DFT results

formula & case & functional & remark & result \\
\hline
free-standing (011) slab of nonpolar orthorhombic (Pbcn) ZrO$_{2}$ with 8 cation layers & reference cell for hkl: 5.0 × 5.6 × 5.2 Å, adsorbate loading per face: 3 H$_{2}$O per 38 Å² & r2SCAN+rVV10 & not checked against measurements; the Pbcn crystal isn't quite a minimum; sensitive to the arrangement of H & mean nearest-neighbor cation–anion distance in cation layer 7 from the face with higher E$_{vac}$ 2.102 Å; mean nearest-neighbor cation–anion distance in cation layer 8 from the face with higher E$_{vac}$ 2.108 Å \\
a free-standing (011) film of 8 cation layers cut from polar orthorhombic (Pca21) HfO2 & polar axis c, with 3 NH3 taken up on each face per 37 Å² cell & r2SCAN+rVV10 & not checked against measurements & mean metal–ligand bond distance ⟨d⟩ in metal layer 7 numbered from the positive polar face 2.127 Å; mean metal–ligand bond distance ⟨d⟩ in metal layer 8 numbered from the positive polar face 2.148 Å \\
a free-standing (111) film of 8 cation layers cut from polar orthorhombic (Pca21) Hf0.5Zr0.5O2 & polar axis c, Hf and Zr in alternate planes, with 1 × (F⁻ added on the positive face and O replaced by F on the negative face) per 45 Å² cell & r2SCAN+rVV10 & not checked against measurements & mean metal–ligand bond distance ⟨d⟩ in metal layer 7 numbered from the positive polar face 2.139 Å; mean metal–ligand bond distance ⟨d⟩ in metal layer 8 numbered from the positive polar face 2.115 Å \\